First-principles data

With DFT (PBEsol), we obtain for In substituting for Zn (site 1 of 2) in 4H-ZnS (P63mc) (25% In) a calculated largest energy gap near the Fermi level of 0.547 eV and a calculated gap between the highest occupied and lowest unoccupied levels of 0.000 eV. As measured, undoped ZnS (4H, P63mc) has a band gap of 3.85 eV. Calculations on a (001) film of PbTe (about 10 Å thick) with HSE06 hybrid DFT yield an electron affinity χ of 3.5 eV.